Simulation summary

We ran PBEsol on ScYCs₂S₄ in P3̄m1 (remark: without LO-TO splitting) and found that its maximum zone-center phonon frequency (no LO-TO splitting) is 330 cm⁻¹.
We ran r2SCAN on Pd2PtAg in P4/mmm (remark: without LO-TO splitting) and found that its maximum zone-center phonon frequency (no LO-TO splitting) is 194 cm⁻¹.
We ran HSE06 on InCsSe₂ in I4̄m2 (remark: without LO-TO splitting) and found that its maximum zone-center phonon frequency (no LO-TO splitting) is 219 cm⁻¹.
When ZnMgGeS₄ in I4̄ (+2.4% uniaxial strain along [110]) is calculated with r2SCAN (remark: without LO-TO splitting), the maximum zone-center phonon frequency (no LO-TO splitting) is 383 cm⁻¹.
When NiRh₂LiC in P4/mmm is calculated with r2SCAN (remark: without LO-TO splitting), the maximum zone-center phonon frequency (no LO-TO splitting) is 596 cm⁻¹.
We ran PBEsol on AuScO₂ in P6₃/mmc (remark: without LO-TO splitting) and found that its maximum zone-center phonon frequency (no LO-TO splitting) is 692 cm⁻¹.
When WLiRbO₄ in I4̄ (-3.6% uniaxial strain along [001], other dimensions held) is calculated with r2SCAN (remark: without LO-TO splitting), the maximum zone-center phonon frequency (no LO-TO splitting) is 963 cm⁻¹.
When Zn₃Cu₂IrZr₃ in P6̄2m is calculated with PBEsol (remark: without LO-TO splitting), the maximum zone-center phonon frequency (no LO-TO splitting) is 233 cm⁻¹.
When PbBeSb₂ in I4̄2d (-1% biaxial strain in the (100) plane) is calculated with PBEsol (remark: without LO-TO splitting), the maximum zone-center phonon frequency (no LO-TO splitting) is 494 cm⁻¹.
When GaBa₂SbO₆ in Fm3̄m is calculated with PET-OMAD-S (machine-learned potential) (remark: without LO-TO splitting), the maximum zone-center phonon frequency (no LO-TO splitting) is 692 cm⁻¹.
When CsTlSiCl5Br in Imm2 (on the lattice of CsTlGeCl5Br) is calculated with PBEsol (remark: without LO-TO splitting), the maximum zone-center phonon frequency (no LO-TO splitting) is 412 cm⁻¹.
When AlPt₂La₂ in Immm is calculated with MACE-MPA-0 (machine-learned potential) (remark: without LO-TO splitting), the maximum zone-center phonon frequency (no LO-TO splitting) is 269 cm⁻¹.
We ran PBEsol on Zn₂BeS₃ in R3m (remark: without LO-TO splitting) and found that its maximum zone-center phonon frequency (no LO-TO splitting) is 585 cm⁻¹.
We ran PBEsol on BiInS3 in P21/m (remark: without LO-TO splitting) and found that its maximum zone-center phonon frequency (no LO-TO splitting) is 297 cm⁻¹.
When Li₄K₂PSb in Pmm2 is calculated with HSE06 (remark: without LO-TO splitting), the maximum zone-center phonon frequency (no LO-TO splitting) is 458 cm⁻¹.
We ran PBEsol+D3 on SrBaO₄ in Cmmm (remark: without LO-TO splitting) and found that its maximum zone-center phonon frequency (no LO-TO splitting) is 924 cm⁻¹.